Within DSH, RbCaIrH6 (space group F-43m) is found to have a theoretical direct band gap of 6.193 eV.
orthorhombic lanthanum tantalate (+1.5% biaxial strain parallel to (100)) was studied in r²SCAN, where its theoretical direct band gap equals 4.254 eV.